Calculated properties

Task: estimate the MACE-MPA-0 (machine-learned potential) result for ordered Mg$_{0.2}$Cd$_{0.4}$Hg$_{0.4}$O (C2/m) (remark: doubtful: the cell and its end members may not have kept one structure).
Answer: excess enthalpy over a mechanical mixture of I4/m MgCd$_4$O$_5$ and I4/m MgHg$_4$O$_5$ 11.40 meV per atom

Q: What does MACE-MPA-0 (machine-learned potential) give for ordered Mg$_{0.2}$Cd$_{0.2}$Hg$_{0.6}$O (Cm) (remark: doubtful: the cell and its end members may not have kept one structure)?
A: The excess enthalpy over a mechanical mixture of I4/m MgCd$_4$O$_5$ and I4/m MgHg$_4$O$_5$ is 12.51 meV per atom.